Computed values

Crystal  Symmetry  Case  Functional  Remark  Result
α-quartz SiO2(0001) with 9.7 geminal silanols per nm²  -  etch step (*O)Si(OH)3 + H2O(g) → *OH + Si(OH)4(g) (H2O breaking the last Si-O back bond; once the site has reacted with 1 H2O), 1.44 nm² cell  HSE06-D3(BJ)//r2SCAN+rVV10  not checked against measurements  binding energy of the reactant to the surface (negative if bound) -0.65 eV; E(separated products) − E(separated reactants) 1.11 eV; reaction energy ΔE at the most favourable site found (isolated reactants to isolated products) 0.84 eV; reaction energy from separated reactants to adsorbed products -0.31 eV
gas-phase reaction Ga(SiH3)3 → Ga(SiH3)2 + SiH3  -  -  a collision-limit estimate on ωB97M(2)//PBE0-D3(BJ)  not checked against measurements  upper limit of log10 k∞ (k∞ in s⁻¹) at 200 °C -13.1; upper limit of log10 k∞ (k∞ in s⁻¹) at 300 °C -7.7; upper limit of log10 k∞ (k∞ in s⁻¹) at 400 °C -3.9
gaseous Hf(CH2SiMe3)Cl3  -  name: trichloro(trimethylsilylmethyl)hafnium  binary-encounter-Bethe (BEB) theory on Hartree-Fock orbitals with an ωB97M-V threshold  not checked against measurements; Hartree-Fock's electronic state may differ from DFT's  total electron impact ionisation cross-section at 10 eV 0.0272 Å²; total electron impact ionisation cross-section at 12 eV 0.339 Å²; total electron impact ionisation cross-section at 15 eV 2.54 Å²; total electron impact ionisation cross-section at 20 eV 9.17 Å²; total electron impact ionisation cross-section at 30 eV 18.1 Å²; total electron impact ionisation cross-section at 50 eV 25.2 Å²
glassy Ga2O3  -  O atom (neighbours Ga at 1.82 Å (which has 4 O), Ga at 1.90 Å (4 O), Ga at 1.92 Å (5 O); 2.94 Å from the defect) at an O vacancy (charge +1; the missing O was bonded to 3 Ga; nearest metals Ga at 1.7 Å, Ga at 1.7 Å, Ga at 1.8 Å, Ga at 3.7 Å and Ga at 3.7 Å)  r2SCAN  not checked against measurements; a learned potential made the glass; this form is never the stable one in HSE06  ¹⁷O isotropic hfcc -72.0 MHz; ¹⁷O hyperfine tensor eigenvalue closest to zero -57.0 MHz; ¹⁷O HFC tensor principal value of intermediate magnitude -58.0 MHz; largest-magnitude principal value of the ¹⁷O hyperfine tensor -100 MHz
glassy InGaZnO4  -  In atom (with a share of the trapped electrons; neighbours O at 2.09, 2.10, 2.23 and 2.37 Å; nearest metal In at 2.81 Å; 1.96 Å from the defect) at an O vacancy (charge 0; the missing O was bonded to 2 In and 1 Zn; nearest metals In at 1.7 Å, In at 2.0 Å, Zn at 2.6 Å, Ga at 3.4 Å and Ga at 3.7 Å)  r2SCAN  not checked against measurements; a learned potential made the glass; with the core hole its sign may differ  initial-state In 1s core-level shift (CLS) from the mean In binding energy in the defect-free film 0.16 eV; initial-state In 1s core-level shift (CLS) from the same atom's binding energy in the pristine structure 0.39 eV
c-[C(C(C)(CH2))CCC(CH3)(O)CHCH]* + O* → c-[C(C(C)(CH))CCC(CH3)(O)CHCH]* + OH* on Ru(10-11)  -  -  r2SCAN+rVV10//rev-vdW-DF2  not checked against measurements  ΔE_r (each adsorbed species calculated separately) 0.59 eV
gaseous NbBr5  -  name: niobium pentabromide  ωB97M-V without VV10//ωB97X-D3(BJ)  -  μ 0.01 D
gas-phase reaction e + FeH2(CO) → CO⁺ + FeH2 + 2e  -  -  CCSD(T)//ωB97X-D3(BJ)  not checked against measurements; a ground state's spin is unsure  thermodynamic threshold energy at 0 K 14.40 eV
amorphous In-Ga-Zn oxide (In:Ga:Zn = 3:1:1)  -  In atom (neighbours O at 2.07, 2.07, 2.16, 2.19 and 2.37 Å; nearest metal In at 3.31 Å; 2.62 Å from the defect) at an O vacancy (charge +1; the missing O was bonded to 4 In; nearest metals In at 2.1 Å, In at 2.2 Å, In at 2.6 Å, In at 2.6 Å and In at 3.7 Å)  HSE06 on r2SCAN geometries  not checked against measurements; a learned potential made the glass; it may ionize in a larger cell; this method's Ga and In couplings were 30 to 70% too small in two measured radicals; the isotropic part lacks core polarization; this form is never the stable one in HSE06  isotropic hyperfine interaction with the indium-115 nucleus 146 MHz; principal value of A(¹¹⁵In) with the smallest magnitude 143 MHz; ¹¹⁵In A-tensor principal value (middle by absolute value) 144 MHz; largest-magnitude eigenvalue of the In-115 hyperfine matrix 151 MHz
β-Si3N4(0001) termination carrying 6.0 NH2 + 6.0 NH per nm²  -  Cl atom (in Cl4Si2; bonded to Si; Cl-Si 2.11 Å; one of 3 alike) of the adsorbed product of the step N-H* + N-Si(SiCl3)Cl2* → (N)2Si(SiCl3)Cl* + HCl (earlier: Si2Cl6 binds at N-H and loses Cl as HCl; SiCl3 = trichlorosilyl), at a coverage of 0.67/nm²  HSE06 ΔSCF on r2SCAN+rVV10 geometries  not checked against measurements; the product may have lower forms  Cl 2p3/2 XPS chemical shift referenced to the Cl atom bonded to Si in the free Si2Cl6 molecule -3.29 eV
atomic S adsorbed on bare Mo(110)  -  coverage 0.89 per nm²  rev-vdW-DF2  -  shortest bond from adsorbate S to surface Mo 2.39 Å
NiAl  Pm-3m  (2 -1 1) surface, unreconstructed, vicinal to Al-ended (100), second lowest-energy edge termination in PBEsol at midway chemical potentials, whose least coordinated atom is Ni with 8 neighbours, with 1 fewer Al atom per period than the crystal and its terraces would have  LDA on rescaled PBEsol geometries  not checked against measurements  γ_surf (chemical potentials midway between the pure elements' limits) 2.29 J/m^2